AlN(10-10) surface with every topmost Al capped by one OH and every topmost N by one H, surface Al atom (bonded to 3 N, and to 2 F of the adsorbate; 1.6 Å below the adsorbate-free surface's top heavy atom) beside reacted WF6 (turned into F6OW (with O from the slab, on Al)), surface coverage 1.08 nm⁻² | r2SCAN+rVV10 (remark: the surface is metastable, as it has a lower form; other products may be lower) | d_min(Al–N): 1.89 Å | longest Al-N bond distance: 1.95 Å | closest Al–F contact distance to the adsorbate: 1.79 Å | maximum Al–F bond distance to the adsorbate: 1.98 Å